Formula, Symmetry, Case, Method, Remark, Result
orthorhombic Sc2SbS, "Pnma, No. 62", "neutral missing S atom, under sulfur-rich conditions", r2SCAN, -, E_form 4.88 eV
zinc-blende GaAs, "F-43m, No. 216", Pd replacing Ga, "the study of a defect (r2SCAN, against HSE06's band edges, with one trapped carrier's self-interaction removed)", -, defect formation enthalpy at mid-gap EF under the growth conditions most favourable to the defect 1.70 eV
trigonal Ti9C2N4(10-12) slab, "P-3c1, No. 165", -, r2SCAN, -, surface energy γ 2.26 J/m²
monoclinic NiZr2S4, "C2/m, No. 12", -, r2SCAN, -, volume 18.4 A^3/atom
cubic TlZnF3, "Pm-3m, No. 221", -, r2SCAN, -, volume 14.0 A^3/atom
tetragonal La2Mn2O3Se2, "I4/mmm, No. 139", "neutral missing O atom, under oxygen-rich conditions", r2SCAN, -, E_form 5.02 eV
triclinic Sr2P2O7, "P-1, No. 2", -, HSE06, without LO-TO splitting, top zone-centre optical mode 1195 1/cm
cubic MgNbFe4, "F-43m, No. 216", -, r2SCAN, -, mass density 7.00 g/cm^3; energy relative to the most stable decomposition products 38 meV/atom; cohesive energy 4.44 eV per atom; N(EF) 0.33 per eV per atom
double perovskite Bi2NiMnO6, "P2_1/c, No. 14", "neutral missing O atom, under oxygen-rich conditions", r2SCAN, -, E_form 3.29 eV
rhombohedral Zn2FeAl3O8, "R-3m, No. 166", -, HSE06, -, calculated band-gap energy 3.73 eV
cubic Y2Mn2O7, "Fd-3m, No. 227", -, r2SCAN, -, formation energy from the elements -2.95 eV per atom
MgCd3S4, P-43m, -, r2SCAN+rVV10, -, mass density 4.18 g/cm^3; energy relative to the most stable decomposition products 17 meV/atom; cohesive energy 3.25 eV per atom
cubic Ti3GaH, "Pm-3m, No. 221", -, r2SCAN, -, volume 13.1 A^3/atom
LuIrSi, Pnma, -, r2SCAN, -, formation energy from the elements -1.18 eV per atom
monoclinic Nd2HgO4, "C2/m, No. 12", -, r2SCAN, -, G 45 GPa; Young modulus 119 GPa
orthorhombic Ni2Os, "Immm, No. 71", -, r2SCAN, -, G 117 GPa; Young modulus 309 GPa
orthorhombic Hf24SnSi15(1 0 1) slab, "Imm2, No. 44", -, r2SCAN, -, surface energy γ 2.21 J/m²
hexagonal Hf2Se, "P6_3/mmc, No. 194", -, r2SCAN+rVV10, -, formation energy from the elements -0.96 eV per atom
triclinic Ba4Au7ScF32, "P1, No. 1", -, DD-r2SCANH with spin-orbit coupling, -, calculated band-gap energy 7.11 eV
NaTl-type LiZn(3 3 1) slab, "Fd-3m, No. 227", -, r2SCAN, -, vacuum work function 3.32 eV
monoclinic Cd8Si8Sb15S, "C2, No. 5", -, HSEsol, -, mass density 5.34 g/cm^3; energy relative to the most stable decomposition products 113 meV/atom
monoclinic V4W5Mo2, "C2/m, No. 12", -, r2SCAN, -, volume 14.9 A^3/atom
tetragonal Zr4PdSi(1 1 2) slab, "P4/mcc, No. 124", -, r2SCAN, -, surface energy γ 1.90 J/m²
Zn3TeS2, Cc, -, r2SCAN+rVV10, -, mass density 4.88 g/cm^3; energy relative to the most stable decomposition products 40 meV/atom; cohesive energy 3.07 eV per atom